r2SCAN+SOC gives AgPSe3 [C2/m] (remark: The undoped crystal's own electrons and holes change the coefficient by 10 μV/K or more up to 10¹⁹ per cm³ at 900 K, and the second set's often at heavier doping and lower temperature too. Those values hang on the gap, and on giving electrons and holes the same relaxation time. r2SCAN usually makes a gap too narrow. HSE06 gives these bands a gap of 1.53 eV) a undoped Seebeck coefficient (600 K) of 10 μV/K and a undoped Seebeck coefficient (900 K) of -2 μV/K.
r2SCAN+SOC predicts that Tl2PbZrS4 [C2/c] (remark: The undoped crystal's own electrons and holes change the coefficient by 10 μV/K or more up to 10¹⁸ per cm³ at 900 K, and the second set's often at heavier doping and lower temperature too. Those values hang on the gap, and on giving electrons and holes the same relaxation time. r2SCAN usually makes a gap too narrow. HSE06 gives these bands a gap of 1.19 eV) has a undoped Seebeck coefficient (600 K) of -20 μV/K and a undoped Seebeck coefficient (900 K) of -7 μV/K.
r2SCAN+SOC gives CuHg2GaS4 [I-4] (remark: The undoped crystal's own electrons and holes change the coefficient by 10 μV/K or more up to 10¹⁸ per cm³ at 300 K, up to 10²⁰ at 600 K and up to 10²⁰ at 900 K, and the second set's often at heavier doping and lower temperature too. Those values, of which some even have their sign reversed, hang on the gap, and on giving electrons and holes the same relaxation time. r2SCAN usually makes a gap too narrow. HSE06 gives these bands a gap of 0.97 eV) a undoped Seebeck coefficient (a, 300 K) of -217 μV/K, a undoped Seebeck coefficient (a, 600 K) of -119 μV/K, a undoped Seebeck coefficient (a, 900 K) of -94 μV/K, a undoped Seebeck coefficient (c, 300 K) of -211 μV/K, a undoped Seebeck coefficient (c, 600 K) of -111 μV/K and a undoped Seebeck coefficient (c, 900 K) of -88 μV/K.
r2SCAN+SOC gives BiInTe [Pnma] (remark: The undoped crystal's own electrons and holes change the coefficient by 10 μV/K or more up to 10¹⁹ per cm³ at 600 K and up to 10²⁰ at 900 K, and the second set's often at heavier doping and lower temperature too. Those values, of which some even have their sign reversed, hang on the gap, and on giving electrons and holes the same relaxation time. r2SCAN usually makes a gap too narrow. HSE06 gives these bands a gap of 0.37 eV) a undoped Seebeck coefficient (c, 300 K) of -260 μV/K, a undoped Seebeck coefficient (c, 600 K) of -124 μV/K and a undoped Seebeck coefficient (c, 900 K) of -119 μV/K.
HSE06+SOC gives CaMg2Sb2 [P-3m1] a undoped Seebeck coefficient (600 K) of -165 μV/K and a undoped Seebeck coefficient (900 K) of -166 μV/K.
HSE06+SOC predicts that Rh3InPbS2 [R-3m] has a undoped Seebeck coefficient (a, 300 K) of -23 μV/K, a undoped Seebeck coefficient (a, 600 K) of -28 μV/K, a undoped Seebeck coefficient (a, 900 K) of -26 μV/K, a undoped Seebeck coefficient (c, 300 K) of 8 μV/K, a undoped Seebeck coefficient (c, 600 K) of 20 μV/K and a undoped Seebeck coefficient (c, 900 K) of 35 μV/K.
HSE06+SOC gives Sr4Sn4O11 [Pm] a undoped Seebeck coefficient (best conducting, 600 K) of -622 μV/K, a undoped Seebeck coefficient (best conducting, 900 K) of -461 μV/K, a undoped Seebeck coefficient (second, 600 K) of -108 μV/K, a undoped Seebeck coefficient (second, 900 K) of -77 μV/K, a undoped Seebeck coefficient (third, 600 K) of -94 μV/K and a undoped Seebeck coefficient (third, 900 K) of -77 μV/K.
HSE06+SOC predicts that Ba2ScTaS6 [P21/c] has a undoped Seebeck coefficient (best conducting, 900 K) of -607 μV/K, a undoped Seebeck coefficient (second, 900 K) of -587 μV/K and a undoped Seebeck coefficient (third, 900 K) of -568 μV/K.